Calculated properties

At the BEEF-vdW level, tetragonal Au4CaMg3 [P4/mmm] shows a cell volume per atom of 20.2 A^3/atom.

At the HSE06 level, CaBiO2I [I4mm] shows a cell volume per atom of 21.6 A^3/atom.